Computed values

compound  case  theory  remark  result
free-standing La₂O₃ (0001) thin film of 6 cation layers (hexagonal, P-3m1)  indexed on a 3.9 × 3.9 × 6.1 Å cell, 2×2 cell, bare, doped with 2 Sr for La and 1 O vacancy per 53 Å² cell, dopants in the outermost cation layer  LDA on r2SCAN+rVV10 geometries  not checked against measurements  solution energy (taking up rock-salt SrO and giving off hexagonal La2O3) 0.383 eV per Sr; change on doping in the vacuum-level step (face near the dopants minus far face) -0.24 eV
m-ZrO₂ (111) slab in vacuum (P21/c, 6 cation layers)  bare, doped with 1 Sr for Zr and 1 O vacancy per 49 Å² cell, dopants in the outermost cation layer  PBEsol on r2SCAN+rVV10 geometries  not checked against measurements  solution energy (taking up rock-salt SrO and giving off monoclinic ZrO2) -0.584 eV per Sr; change on doping in the vacuum-level step (face near the dopants minus far face) -0.35 eV
substrate-free Hf₀.₅Zr₀.₅O₂ film 6 cation layers thick, cut parallel to the (101) plane of the tetragonal P42/nmc crystal  indexed on a 3.6 × 3.6 × 5.2 Å cell, Hf and Zr in alternate planes, with 2 H2O taken up on each face, doped with 1 Sr for Hf and 1 O vacancy per 45 Å² cell, dopants in the outermost cation layer at the face with the higher vacuum level before doping  LDA on r2SCAN+rVV10 geometries  not checked against measurements  solution energy (taking up rock-salt SrO and giving off monoclinic HfO2) -1.312 eV per Sr